* Cu₃Ag (C2/m, monoclinic): r2SCAN meta-GGA Cu–Cu nearest-neighbor distance 2.54 Å, dNN(Cu–Ag) 2.64 Å